DFT results

Q: What does DFT-r2SCAN give for tetragonal VRh$_{6}$Ir (P4/mmm)?
A: The field gradient Vzz (Ir) is 4.42 ×10²¹ V/m² and the field gradient's asymmetry (Ir) is 0.00.

Task: estimate the r²SCAN+rVV10 result for orthorhombic Cs$_{2}$AgHgBr$_{5}$ (Cmc2$_{1}$).
Answer: field gradient Vzz (Hg) -20.7 ×10²¹ V/m², field gradient's asymmetry (Hg) 0.55, quadrupole coupling size (Hg) 193 MHz and highest NQR line (Hg) 101 MHz

Q: What does DFT-r2SCAN give for orthorhombic Cr$_{2}$Pd$_{6}$Pt (Fmmm)?
A: The field gradient Vzz (Pt) is -2.51 ×10²¹ V/m² and the field gradient's asymmetry (Pt) is 0.46.

Task: estimate the DFT-r2SCAN result for monoclinic Ca$_{3}$Ir$_{2}$Sn$_{4}$ (C2/m).
Answer: field gradient Vzz (Ir) 17.5 ×10²¹ V/m², field gradient's asymmetry (Ir) 0.26, quadrupole coupling size (Ir) 345 MHz and highest NQR line (Ir) 174 MHz

Q: What does DFT-r2SCAN give for tetragonal Ca$_{2}$Pt$_{4}$Al$_{3}$Si (P$\bar{4}$m2)?
A: The field gradient Vzz (Si) is -1.04 ×10²¹ V/m².

Task: estimate the r²SCAN+rVV10 result for hexagonal Sr$_{2}$PdAuSb$_{2}$ (P$\bar{6}$m2).
Answer: field gradient Vzz (Au) 34.2 ×10²¹ V/m², field gradient's asymmetry (Au) 0.00, quadrupole coupling size (Au) 452 MHz and highest NQR line (Au) 226 MHz

Q: What does DFT-r2SCAN give for tetragonal ZrPtH (P4/nmm)?
A: The field gradient Vzz (Pt) is -9.31 ×10²¹ V/m² and the field gradient's asymmetry (Pt) is 0.00.

Task: estimate the DFT-r2SCAN result for Ba3IrO6 (P4/mnc).
Answer: field gradient Vzz (Ir) 5.50 ×10²¹ V/m², field gradient's asymmetry (Ir) 0.02, quadrupole coupling size (Ir) 108 MHz and highest NQR line (Ir) 54.2 MHz